DFT results

At the r2SCAN+rVV10 level, AuNa2Sb [Cmcm] shows a Na-site V_zz of -0.49 ×10²¹ V/m², an EFG asymmetry parameter η at the Na site of 0.09, a size of the Na NMR quadrupolar coupling C_Q of 1.24 MHz, a highest zero-field quadrupole resonance frequency of the Na nuclei of 0.620 MHz, a Sb-site V_zz of -14.1 ×10²¹ V/m² and an EFG asymmetry parameter η at the Sb site of 0.27. At the r2SCAN level, Ac2N5PaSn [Cmc21] shows a Pa-site V_zz of -54.8 ×10²¹ V/m², an EFG asymmetry parameter η at the Pa site of 0.52, a Sn-site V_zz of 8.45 ×10²¹ V/m² and an EFG asymmetry parameter η at the Sn site of 0.16. According to r2SCAN+rVV10, LiAsF6·3H2O [P63mc] has an O-site V_zz of -15.2 ×10²¹ V/m², an EFG asymmetry parameter η at the O site of 0.79, a size of the O NMR quadrupolar coupling C_Q of 9.40 MHz and a highest zero-field quadrupole resonance frequency of the O nuclei of 2.58 MHz. At the r2SCAN level, Sc6Pd5Ga [Cmmm] shows a Ga-site V_zz of -1.24 ×10²¹ V/m², an EFG asymmetry parameter η at the Ga site of 0.27, a size of the Ga NMR quadrupolar coupling C_Q of 5.14 MHz and a highest zero-field quadrupole resonance frequency of the Ga nuclei of 2.60 MHz.